DFT results

compound, space group, system, functional, remark, result
AgCuAl2Te4, I-42m, "(100) surface, 12.1 Å film", HSEsol, -, calculated min. direct gap 1.390 eV
La7Ir3, P63mc, "neutral Ir interstitial, 40-atom cell, Ir-rich", BLYP, doubtful: it includes the strain energy of another functional's geometry, E_f -0.70 eV
Mo2 S8 Ti1 W1, Imm2, "neutral W antisite on the Mo site, 24-site supercell, all Δμ = 0 relative to the elemental phases", r2SCAN+D3(BJ), -, E_f 0.18 eV
Y3RuO6, R-3, "neutral Y-on-Ru antisite (site 1 of 2), 40-atom cell", hybrid DFT (HSE06), -, calculated HOMO-LUMO gap 0.649 eV; total magnetic moment per cell 3 μB; largest single-site spin moment (m_max) 1.272 μB
In4 Ni2 Sc3, P6̄, -, DFT (r2SCAN), -, lattice parameter a 7.558 Å; cell length c 3.490 Å
Mg8 Si1 Sn3, Pm3̄m, -, PET-OMat-S (machine-learned potential), -, formation energy from the elements -0.16 eV per atom
Ta2WMo3N4, P4mm, -, DFT (r2SCAN), -, mean atomic volume 11.4 A^3/atom
Nb4AuAlC2, P-6m2, -, DFT (r2SCAN), -, lattice parameter a 3.146 Å; cell length c 13.81 Å; density ρ 8.690 g/cm^3; nearest-neighbor distance averaged over all atoms 2.355 Å; minimum atomic pair distance r_min 2.169 Å
Ca2Sc2AlZn7, Pm, far pair, SevenNet-0 (machine-learned potential), -, pair binding energy (negative = bound) -0.010 eV
In6GaBi, P4/mmm, "Hg substituting for In (next to 4 Ga and 8 In), 1 in 24", DFT (LDA), doubtful, density of states within about 0.4 eV of the Fermi energy 0.427 states/eV per atom
Ni2 P2 Sc1, I4/mmm, "neutral Ni antisite on the Sc site, 25-atom host supercell", vdW-DF2, -, density of states within about 0.4 eV of the Fermi energy 0.450 states/eV per atom
YRh2Sn, P63/mmc, "Sb substituting for Sn, 1 in 8", DFT (r2SCAN), -, density of states within about 0.4 eV of the Fermi energy 0.697 states/eV per atom